Simulation summary

Formula & System & Method & Remark & Work function change upon coating (vacuum level shift, no band bending) [eV] \\
\hline
bare wurtzite ZnO(10-10) & ordered monolayer of the thiol C18H38S (R-SH → RS* + H*, R = octadecyl, H* on a surface anion), 4.47 molecules per nm², 3 per cell & rev-vdW-DF2 & this kind of calculation missed its lab check; such changes were mostly too negative & -0.63 \\